{"formula": "bixbyite O₃Sc₂", "case": "bromine replacing oxygen (Br_O), sublattice concentration 1/24", "xc": "HSE", "a-axis length [Å]": 9.947, "mean dopant-site bond length (CN = 4) [Å]": 2.558, "ΔV/V (per-atom volumes) [%]": 3.754}
{"formula": "monoclinic Co₄Si₅", "sg": "P2₁/m, #11", "case": "manganese replacing cobalt (Mn_Co) (site 2 of 4), sublattice concentration 1/16", "xc": "r²SCAN", "a-axis length [Å]": 5.573, "cell parameter along the b axis [Å]": 3.340, "unit-cell parameter c [Å]": 11.71, "mean dopant-site bond length (CN = 7) [Å]": 2.392, "ΔV/V (per-atom volumes) [%]": 0.470}
{"formula": "rhombohedral Al₄CoIr₂Rh", "sg": "R-3m, #166", "case": "germanium replacing aluminum (Ge_Al) (next to 6 Al, 3 Co, 4 Ir and 1 Rh), sublattice concentration 1/16", "xc": "GGA-PBEsol", "a-axis length [Å]": 4.176, "unit-cell parameter c [Å]": 20.50, "mean dopant-site bond length (CN = 14) [Å]": 2.718, "ΔV/V (per-atom volumes) [%]": 0.371}
{"formula": "La3Cu3Bi4", "sg": "I-43d", "case": "Sb substituting for Bi, 1 in 16", "xc": "r²SCAN", "a-axis length [Å]": 10.07, "mean dopant-site bond length (CN = 3) [Å]": 2.724, "ΔV/V (per-atom volumes) [%]": -0.331}
{"formula": "orthorhombic BeSe₃Te₂Zn₄", "sg": "Imm2, #44", "case": "aluminum replacing zinc (Al_Zn) (site 2 of 4), sublattice concentration 1/12", "xc": "r²SCAN", "a-axis length [Å]": 4.055, "cell parameter along the b axis [Å]": 4.130, "unit-cell parameter c [Å]": 28.81, "mean dopant-site bond length (CN = 4) [Å]": 2.565, "ΔV/V (per-atom volumes) [%]": 1.314}
{"formula": "Ge6C", "sg": "C2/m", "case": "Sb substituting for Ge (site 5 of 6), 1 in 24", "xc": "r²SCAN", "a-axis length [Å]": 16.55, "cell parameter along the b axis [Å]": 3.872, "unit-cell parameter c [Å]": 9.352, "mean dopant-site bond length (CN = 4) [Å]": 2.594, "ΔV/V (per-atom volumes) [%]": 2.326}
{"formula": "cubic CrFe₂V", "sg": "F-43m, #216", "xc": "GGA-PBEsol", "a-axis length [Å]": 5.632, "ρ [g/cm3]": 7.981, "⟨d_NN⟩ [Å]": 2.439, "separation of the closest pair of atoms [Å]": 2.439}
{"formula": "monoclinic ordered Ba₀.₅Sr₀.₅PdZn", "sg": "C2/m, #12", "xc": "GGA-PBEsol", "a-axis length [Å]": 7.655, "cell parameter along the b axis [Å]": 4.390, "unit-cell parameter c [Å]": 8.676, "ρ [g/cm3]": 6.476, "⟨d_NN⟩ [Å]": 2.805, "average distance between Sr and its 12 nearest neighbours [Å]": 3.270}
{"formula": "tetragonal H₅La₂", "sg": "I4₁/amd, #141", "xc": "GGA-PBEsol", "a-axis length [Å]": 5.509, "unit-cell parameter c [Å]": 11.23, "ρ [g/cm3]": 5.511, "⟨d_NN⟩ [Å]": 2.388, "separation of the closest pair of atoms [Å]": 2.376}
{"formula": "monoclinic As₃GaIn₂", "sg": "Pm, #6", "xc": "r²SCAN", "a-axis length [Å]": 7.313, "cell parameter along the b axis [Å]": 4.212, "unit-cell parameter c [Å]": 10.32}
{"formula": "AuPS₂", "case": "2D slab", "xc": "r²SCAN", "a-axis length [Å]": 3.228, "cell parameter along the b axis [Å]": 5.526, "vertical height h between the lowest and highest atoms [Å]": 2.945}
{"formula": "güggenite (Cu₂MgO₃)", "case": "bismuth replacing copper (Bi_Cu), doped with 6.25% bismuth", "xc": "r²SCAN", "a-axis length [Å]": 4.088, "cell parameter along the b axis [Å]": 9.458, "unit-cell parameter c [Å]": 3.193, "mean dopant-site bond length (CN = 4) [Å]": 2.242, "ΔV/V (per-atom volumes) [%]": 3.098}